r²SCAN+rVV10 gives orthorhombic Ca₂Pt₂Cd [Immm, No. 71] a width of the photon-energy range with indefinite permittivity of 0.00 eV, a metric chroma (C*) of 5, a L* of 73, a redness (a*) of -3, a CIE b* of 4 and a smallest eigenvalue of the plasma frequency tensor of 4.25 eV.

DFT (r2SCAN) predicts that CaIn [Pm-3m] has a width of the photon-energy range with indefinite permittivity of 0.00 eV and a smallest eigenvalue of the plasma frequency tensor of 6.38 eV.

DFT (r2SCAN) predicts that cubic Pd₃Sb [Fm-3m, No. 225] has a width of the photon-energy range with indefinite permittivity of 0.00 eV, a metric chroma (C*) of 22, a L* of 76, a redness (a*) of 5, a CIE b* of 22 and a smallest eigenvalue of the plasma frequency tensor of 7.22 eV.

DFT (r2SCAN) gives orthorhombic Sr₂In [Pnma, No. 62] a width of the photon-energy range with indefinite permittivity of 0.00 eV, a metric chroma (C*) of 9, a L* of 80, a redness (a*) of -6, a CIE b* of 7 and a smallest eigenvalue of the plasma frequency tensor of 1.27 eV.

DFT (r2SCAN) gives orthorhombic SrCa₃Pt [Amm2, No. 38] a width of the photon-energy range with indefinite permittivity of 0.00 eV, a metric chroma (C*) of 14, a L* of 84, a redness (a*) of -3, a CIE b* of 14 and a smallest eigenvalue of the plasma frequency tensor of 2.65 eV.

r²SCAN+rVV10 predicts that rhombohedral Pd₂Cu₂Zn₃Sn [R-3m, No. 166] has a width of the photon-energy range with indefinite permittivity of 0.00 eV, a metric chroma (C*) of 18, a L* of 78, a redness (a*) of 13, a CIE b* of 13 and a smallest eigenvalue of the plasma frequency tensor of 7.76 eV.

DFT (r2SCAN) gives cubic NiSbSe [P2₁3, No. 198] a width of the photon-energy range with indefinite permittivity of 0.00 eV, a metric chroma (C*) of 6, a L* of 75, a redness (a*) of 2, a CIE b* of -6 and a smallest eigenvalue of the plasma frequency tensor of 2.93 eV.

r²SCAN+rVV10 gives trigonal TiBCl [P-3m1, No. 164] a width of the photon-energy range with indefinite permittivity of 0.29 eV, a metric chroma (C*) of 7, a L* of 65, a redness (a*) of -4, a CIE b* of 6 and a smallest eigenvalue of the plasma frequency tensor of 0.43 eV.

r²SCAN+rVV10 predicts that niobium indium carbide MAX phase has a width of the photon-energy range with indefinite permittivity of 0.00 eV, a metric chroma (C*) of 5, a L* of 74, a redness (a*) of 2, a CIE b* of -5 and a smallest eigenvalue of the plasma frequency tensor of 3.14 eV.

DFT (r2SCAN) gives hexagonal LiPt₃B [P-62m, No. 189] a width of the photon-energy range with indefinite permittivity of 0.00 eV, a metric chroma (C*) of 2, a L* of 79, a redness (a*) of 2, a CIE b* of -1 and a smallest eigenvalue of the plasma frequency tensor of 3.71 eV.

r²SCAN+rVV10 gives Ti2NbB4Cl2 [P-3m1] a width of the photon-energy range with indefinite permittivity of 0.31 eV, a metric chroma (C*) of 5, a L* of 71, a redness (a*) of -3, a CIE b* of -4 and a smallest eigenvalue of the plasma frequency tensor of 0.40 eV.

DFT (r2SCAN) predicts that orthorhombic MgNiSi [Pnma, No. 62] has a width of the photon-energy range with indefinite permittivity of 0.00 eV, a metric chroma (C*) of 11, a L* of 77, a redness (a*) of 3, a CIE b* of 10 and a smallest eigenvalue of the plasma frequency tensor of 3.59 eV.

DFT (r2SCAN) predicts that monoclinic PbNb₅Se₈ [C2/m, No. 12] has a width of the photon-energy range with indefinite permittivity of 0.00 eV, a metric chroma (C*) of 10, a L* of 72, a redness (a*) of 1, a CIE b* of 10 and a smallest eigenvalue of the plasma frequency tensor of 0.86 eV.

DFT (r2SCAN) predicts that tetragonal MgPd₂Sn₂ [P-4m2, No. 115] has a width of the photon-energy range with indefinite permittivity of 0.00 eV, a metric chroma (C*) of 13, a L* of 92, a redness (a*) of -4, a CIE b* of 12 and a smallest eigenvalue of the plasma frequency tensor of 5.76 eV.

DFT (r2SCAN) gives hexagonal Lu₂TlC [P6₃/mmc, No. 194] a width of the photon-energy range with indefinite permittivity of 0.36 eV, a metric chroma (C*) of 11, a L* of 76, a redness (a*) of 1, a CIE b* of 11 and a smallest eigenvalue of the plasma frequency tensor of 0.64 eV.

DFT (r2SCAN) gives monoclinic Ca₃NiPd [C2/m, No. 12] a width of the photon-energy range with indefinite permittivity of 0.00 eV, a metric chroma (C*) of 5, a L* of 78, a redness (a*) of 1, a CIE b* of 5 and a smallest eigenvalue of the plasma frequency tensor of 2.49 eV.

DFT (r2SCAN) gives tetragonal Li₂AuSn₂ [I4₁/amd, No. 141] a width of the photon-energy range with indefinite permittivity of 0.00 eV, a metric chroma (C*) of 11, a L* of 65, a redness (a*) of 4, a CIE b* of -10 and a smallest eigenvalue of the plasma frequency tensor of 4.14 eV.

DFT (r2SCAN) gives trigonal Pt₂InS₃ [P-3m1, No. 164] a width of the photon-energy range with indefinite permittivity of 0.00 eV, a metric chroma (C*) of 4, a L* of 67, a redness (a*) of -2, a CIE b* of -4 and a smallest eigenvalue of the plasma frequency tensor of 2.35 eV.

DFT (r2SCAN) gives hexagonal LiAlSn [P6₃mc, No. 186] a width of the photon-energy range with indefinite permittivity of 0.00 eV, a metric chroma (C*) of 7, a L* of 82, a redness (a*) of -6, a CIE b* of -4 and a solar absorptance of a flat surface of 48 %.

DFT (r2SCAN) predicts that orthorhombic LiMg₂HgIn₂ [Pmma, No. 51] has a width of the photon-energy range with indefinite permittivity of 0.00 eV, a metric chroma (C*) of 1, a L* of 92, a redness (a*) of 1, a CIE b* of 1 and a smallest eigenvalue of the plasma frequency tensor of 6.12 eV.

DFT (r2SCAN) gives monoclinic Ba₂Ca₂Ni₃C₅ [C2/m, No. 12] a width of the photon-energy range with indefinite permittivity of 0.00 eV, a metric chroma (C*) of 2, a L* of 64, a redness (a*) of 2, a CIE b* of 0.00 and a solar absorptance of a flat surface of 63 %.

r²SCAN+rVV10 gives tetragonal TaSiAs [P4/nmm, No. 129] a width of the photon-energy range with indefinite permittivity of 0.00 eV, a metric chroma (C*) of 4, a L* of 75, a redness (a*) of 1, a CIE b* of -3 and a smallest eigenvalue of the plasma frequency tensor of 2.71 eV.

DFT (r2SCAN) predicts that tetragonal Sn₃Sb₂Te₃ [P4/mmm, No. 123] has a width of the photon-energy range with indefinite permittivity of 0.00 eV, a metric chroma (C*) of 1, a L* of 89, a redness (a*) of 0.00, a CIE b* of -1 and a smallest eigenvalue of the plasma frequency tensor of 1.76 eV.

r²SCAN+rVV10 predicts that tetragonal Na₂Li₃Hg₂Bi₅ [I4mm, No. 107] has a width of the photon-energy range with indefinite permittivity of 0.71 eV, a metric chroma (C*) of 3, a L* of 87, a redness (a*) of 0.00, a CIE b* of -3 and a smallest eigenvalue of the plasma frequency tensor of 1.80 eV.